Calculated properties

harmonic transition-state theory on rev-vdW-DF2 gives CC(CF3)O(ads) → CF3CO(ads) + C(ads) on Rh(100) (remark: this method missed its lab check on barriers) a log10 kf(200 °C) in s⁻¹ of 5.5, a log10 kf(300 °C) in s⁻¹ of 6.8, a log10 kf(400 °C) in s⁻¹ of 7.7 and a lg(k_rev/s⁻¹) at 300 °C, site-normalised, unit coverages of -3.6.
harmonic transition-state theory on optB88-vdW//rev-vdW-DF2 predicts that the reaction CH3CH(CH3)OH* → CH3C(CH3)OH* + H* on Ir(111) precovered with 7.8 Cl per nm² (1.03 nm² cell) (remark: the same calculation in rev-vdW-DF2 missed its lab check on clean surfaces' barriers; the layer rearranges into a higher form than its reference, and a lower one may exist; the barrier may be too high, as the path starts above the reactants' lowest state; the search may have missed a lower arrangement of the layer; the barrier may be too low, as DFT didn't follow the whole path; may be too fast, as any rise to the separated fragments isn't counted) has a log10 kf(200 °C) in s⁻¹ of 6.6, a log10 kf(300 °C) in s⁻¹ of 7.8 and a log10 kf(400 °C) in s⁻¹ of 8.6.
harmonic transition-state theory on RPBE//rev-vdW-DF2 predicts that MoO2Cl2(a) → MoO2Cl(a) + Cl(a) on the Mo(321) surface with a preadsorbed boron density of 16.2 atoms/nm² (1.11 nm² surface supercell) (remark: it may split as it lands; the barrier may be far too high, as the path may not begin at the reactant's lowest pose; the search may have missed a lower arrangement of the layer; may be too fast, as any rise to the separated fragments isn't counted) has a log10 kf(200 °C) in s⁻¹ of 5.2, a log10 kf(300 °C) in s⁻¹ of 6.5 and a log10 kf(400 °C) in s⁻¹ of 7.5.
harmonic transition-state theory on rev-vdW-DF2 gives RuCl2(CO)3* dissociation to RuCl(CO)3* + Cl* on CO/Ru(0001) with 7.9 CO species/nm² (1.02 nm² surface supercell) (remark: this method missed its lab check on clean surfaces' barriers; may be too fast, as any rise to the separated fragments isn't counted) a log10 kf(200 °C) in s⁻¹ of 10.0, a log10 kf(300 °C) in s⁻¹ of 10.4, a log10 kf(400 °C) in s⁻¹ of 10.7 and a log10 γ (reaction probability per gas-phase collision with the surface, no blocking by the layer, 300 °C) of 0.0.
harmonic transition-state theory on optB88-vdW//rev-vdW-DF2 gives CH3CH(CH2)CH3 ligand dissociation on Al/Ru-terminated RuAl(110) (Al(CH3CH(CH2)CH3)F* → AlF* + CH3CH(CH2)CH3*) (remark: the same calculation in rev-vdW-DF2 missed its lab check on barriers) a log10 kf(200 °C) in s⁻¹ of 12.4, a log10 kf(300 °C) in s⁻¹ of 12.5, a log10 kf(400 °C) in s⁻¹ of 12.6 and a lg(k_rev/s⁻¹) at 300 °C, site-normalised, unit coverages of 9.5.